Calculated properties

compound  space group  method  remark  formation energy [eV per atom]
BaGa  I4/mmm  r2SCAN  -  -0.45
CoNiCu$_2$  #156  N12  doubtful: it includes the strain energy of another functional's geometry  0.05
Cs$_2$MoO$_2$S$_2$  #15  LDA  doubtful: it relaxed to a cell whose proportions differ from the given one's by over 8%  -1.86
InGa$_3$Al$_2$P$_6$  #25  PBEsol+D3(BJ)  -  -0.36
Ca$_2$Ru$_4$B$_2$Sn$_3$Si  #107  PET-OMat-S (machine-learned potential)  -  -0.36
Hf$_6$ZrTi$_2$  #191  PET-OMAD-S (machine-learned potential)  -  0.04
SrIrSi  #198  HSE06  doubtful: it includes the strain energy of another functional's geometry  -0.74
La$_3$AlGa$_4$SnO$_{14}$  #143  PBEsol  -  -2.62